Cs5GeSbAs2 (#62) / HSE06 / computed direct gap E_g^dir: 1.11 eV / mass per unit volume: 4.24 g/cm3
Ti3PbO7 (#8) / HSE06 / ΔH_f: -2.77 eV per atom
ReDy6O12 (#148) / r²SCAN (remark: 4f moments left out; the magnetic order is undecided) / largest local moment: 0.46 μB / magnetization: 0.05 T / FM stabilisation energy against the most favourable competing order: 0.0 meV per magnetic atom
Cs4Te3SeS2 (P1) / r2SCAN+rVV10 / cell volume per atom: 38.8 Å3/atom
SnCuIr3Ta3NaGeSb2 (#160) / r²SCAN / ΔH_f: -0.52 eV per atom
VCuCs2Te3S (#2) / r²SCAN / computed band gap: 0.88 eV
PtCu2Y2Ba3O10 (#12) / r2SCAN+U / mass per unit volume: 6.87 g/cm3 / E_hull (compound itself excluded from the hull): -11 meV per atom
Ru3YB2 (#191) / PBEsol / G: 116 GPa / Young's modulus of elasticity: 300 GPa
MoBSe3 (#164), temperature: 300 / r2SCAN+rVV10 / maximum directional lattice thermal conductivity at 300 K from the Boltzmann transport equation with r2SCAN: 66.15 W/(m·K) / average lattice thermal conductivity κ_L at 300 K without isotope scattering (Boltzmann transport equation, r2SCAN): 62.66 W/(m·K) / four-phonon contribution to the total scattering rate of heat-carrying phonons at 300 K (BTE, r2SCAN): 2.7 % / κ-weighted median phonon MFP (r2SCAN, BTE, 300 K): 139.6 nm / lattice thermal conductivity along the a axis at 300 K from the Boltzmann transport equation with r2SCAN: 66.15 W/(m·K) / lattice thermal conductivity along the b axis at 300 K (BTE, r2SCAN): 66.15 W/(m·K)
AsTeSe4 (C2/m) / r2SCAN+rVV10 / Drude plasma frequency for E ∥ a: 2.95 eV / plasma frequency along the b axis: 3.56 eV / Drude plasma frequency for E ∥ c: 3.49 eV / max. eigenvalue of the ω_p tensor: 3.56 eV
CuPrRaS3 (#63) / r2SCAN+rVV10 (remark: 4f moments left out) / net magnetic moment μ: 0.00 μ_B/atom
Bi8Sb (#164) / r2SCAN+rVV10 / mass per unit volume: 9.94 g/cm3 / E_hull (compound itself excluded from the hull): 57 meV per atom / crystal binding energy relative to isolated atoms: 2.52 eV per atom / Fermi-level density of states: 0.61 per eV per atom
SnCuCs3Te4 (#19) / r²SCAN / computed band gap: 1.14 eV
TaHfC(01-11) slab (#156) / r²SCAN / γ_surf: 2.15 J m-2
Ga2AuLi(211) slab (#225) / r²SCAN / E_vac − E_F: 4.22 eV
Co4Mn (#166) / r²SCAN / net magnetic moment μ: 2.20 μ_B/atom